Simulation summary

amorphous La2Hf2O7, reaction Hf-O + HF → Hf-F + H-O of one molecule with one Hf-O bond, at one 2.27 Å bond picked for a low transition state, with the attacked Hf bonded to 6 O, and the leaving O to 2 Hf and 2 La at angles of 90°, 97° and 171° to the bond; r2SCAN+rVV10 (remark: a learned potential made the glass); calculated gamma-point energy gap of the simulation cell before exposure to the molecule: 4.23 eV